First-principles data

According to r2SCAN, a (010) slab of orthorhombic Ag2PdO2 (Immm, no. 71) (thickness t = 4.6 Å) has an average nearest-neighbour interatomic distance of 2.143 Å, a film thickness t from the outermost nuclear positions of 2.539 Å and a shortest interatomic distance of 2.039 Å.